DFT results

rev-vdW-DF2 gives the reaction Ru(PhEt)(chd)* → Ru(PhEt)* + chd* on Ru(10-15) precovered with 5.9 NH per nm² (1.69 nm² cell, PhEt: ethylbenzene, chd: 1,3-cyclohexadiene) (remark: this method missed its lab check on clean surfaces' barriers; the layer rearranges into a higher form than its reference, and a lower one may exist; the search may have missed a lower arrangement of the layer; no saddle, as the path falls straight to the products) an energy of the highest point on the proposed path relative to the gas-phase reactant of -2.89 eV.

optB88-vdW//rev-vdW-DF2 predicts that HI* → H* + I* on CH₂CHCH₂-precovered Ir(111) (2.9 CH₂CHCH₂/nm²) (periodic surface cell of 1.03 square nanometres) (remark: the same calculation in rev-vdW-DF2 missed its lab check on clean surfaces' barriers; any barrier to entering the layer is left out; no saddle, as the path falls straight to the products) has an energy of the highest point on the proposed path relative to the gas-phase reactant of -0.63 eV.

r2SCAN+rVV10//rev-vdW-DF2 predicts that AlH(CH₃)₂(ad) → Al(CH₃)₂(ad) + H(ad) on Al/Ir-terminated IrAl(110) precovered with PF₃ at 2.9 × 10¹⁴ cm⁻² (periodic surface cell of 1.02 square nanometres) (remark: the same calculation in rev-vdW-DF2 missed its lab check on clean surfaces' barriers; no saddle, as the path falls straight to the products) has an energy of the highest point on the proposed path relative to the gas-phase reactant of -2.96 eV.

optB88-vdW//rev-vdW-DF2 predicts that AlH(CH₃)₂* dissociation to AlH(CH₃)* + CH₃* on Rh-precovered RhAl(110) (Al/Rh termination, 15.8 Rh adatoms nm⁻²) (periodic surface cell of 1.01 square nanometres) (remark: the same calculation in rev-vdW-DF2 missed its lab check on clean surfaces' barriers; the barrier may be far too high, as the top wasn't joined to the reactant; no saddle, as the path falls straight to the products) has an energy of the highest point on the proposed path relative to the gas-phase reactant of -2.83 eV.